- amorphous As2Se3, reaction As-Se + H2 → As-H + H-Se of one molecule with one As-Se bond, at one 2.44 Å bond picked for a low transition state, with the attacked As bonded to 3 Se, and the leaving Se to 2 As at an angle of 84° to the bond, at the transition state: r2SCAN+rVV10 (remark: a learned potential made the glass; other bonds change too) Bader charge on the attacked As atom 0.58 e, Bader charge of the leaving selenium -0.44 e, Bader effective charge of the attacking H atom from the molecule -0.13 e, Bader charge on the transferred H atom 0.09 e